Simulation summary

At the MS2 level, NbWMo2Ge8 (No. 47) (remark: doubtful: it includes the strain energy of another functional's geometry) shows a heat of formation of -0.26 eV atom⁻¹. According to MACE-MPA-0 (machine-learned potential), Mn2AsCl (P3m1) (remark: not the ground state; without LO-TO splitting) has an ω_max(Γ) of 241 cm^-1. According to DFT-PBE, Cd4SSeTe2 (Pm) (at 0.5 GPa) has a volume per atom of 31.3 Å³/atom. According to HSE06@PBE, Pb2HfZrO6 (P4/mmm) (at 6 GPa) has a calculated min. direct gap of 3.508 eV. According to DFT (r2SCAN), MnNiF4 (Cmmm) has a calculated band-gap energy of 1.71 eV. At the EAM (force field) level, PtPdNi2 (No. 12) (uniaxially strained by +1% along [100]) shows a strain energy of 0.823 meV/atom and a uniaxial stress (tension positive) of 2.013 GPa. According to MACE-MPA-0 (machine-learned potential), BaSrTi2O6 (No. 8) (+1.6% biaxial strain in (010), no Poisson relaxation) has a strain energy of 5.329 meV/atom and a mean in-plane stress σ∥ (positive = tensile) of 3.895 GPa. According to PW91, MoSiC2 (R3m) has a density of states within about 0.2 eV of the Fermi energy of 0.399 states/eV per atom and an average vF of 3.006 10⁵ m/s. According to DFT-PBEsol, TeSe5 (C2) has a minimum distance from Se to its nearest neighbors of 2.437 angstrom and a maximum first-shell bond length around selenium of 2.661 angstrom. At the DFT (r2SCAN) level, Ga4HfGeSi2O14 (Cm) shows a calculated band-gap energy of 3.59 eV. At the HSE06@PBE level, Ge4S2SeTe (Pm) shows a calculated band-gap energy of 0.98 eV. According to PET-OMAD-S (machine-learned potential), Ag3Sn (No. 221) has a polycrystalline longitudinal sound velocity of 3.720 km s⁻¹, a transverse sound velocity vt of the polycrystalline aggregate of 1.508 km s⁻¹ and a Debye temperature ΘD from the average sound velocity of 193.4 K.